First-principles data

Mn6AlGe (P4/mmm) by r²SCAN → CIE L* 77, CIE 1976 a* coordinate 0.00, colour coordinate b* 5, chroma (C*ab) 5
Zr5As3S (P63/mcm) by r²SCAN → CIE L* 82, CIE 1976 a* coordinate -4, colour coordinate b* 15, chroma (C*ab) 16
La2PdCuZn4 (Amm2) by r²SCAN → CIE L* 82, CIE 1976 a* coordinate -4, colour coordinate b* 4, chroma (C*ab) 5
EuPd3S4 (Pm-3n) by r²SCAN → CIE L* 71, CIE 1976 a* coordinate 2, colour coordinate b* 2, chroma (C*ab) 3
PaRuAsH (P4/nmm) by r²SCAN → CIE L* 74, CIE 1976 a* coordinate 1, colour coordinate b* -5, chroma (C*ab) 6
La2Ir2Al (Cmce) by r²SCAN → CIE L* 76, CIE 1976 a* coordinate 1, colour coordinate b* -2, chroma (C*ab) 2
HfTaC (P3m1) by r²SCAN → CIE L* 73, CIE 1976 a* coordinate -3, colour coordinate b* 5, chroma (C*ab) 6
Y3In2Al (P4/mmm) by r²SCAN → CIE L* 82, CIE 1976 a* coordinate 1, colour coordinate b* -1, chroma (C*ab) 2
Rh2InSn (P4/mmm) by r²SCAN → CIE L* 76, CIE 1976 a* coordinate -2, colour coordinate b* 2, chroma (C*ab) 3
Ba2ZnGa3Ge4 (P-4m2) by r²SCAN → CIE L* 79, CIE 1976 a* coordinate -1, colour coordinate b* -3, chroma (C*ab) 3
BiSc2MoO8 (Cmmm) by r²SCAN → CIE L* 52, CIE 1976 a* coordinate -4, colour coordinate b* -3, chroma (C*ab) 5
indium(II) telluride-I by r²SCAN+rVV10 → CIE L* 74, CIE 1976 a* coordinate -2, colour coordinate b* -6, chroma (C*ab) 6